First-principles data

Task: estimate the MACE-MPA-0 (machine-learned potential) result for the (100) surface plane of tetragonal Ga4InSb5 [#82] (14.7 Å thin film).
Answer: surface energy per unit area 0.6 J m⁻²

Task: estimate the PBEsol result for monoclinic Cu4BaP2 [#12].
Answer: enthalpy of formation -0.4 eV atom⁻¹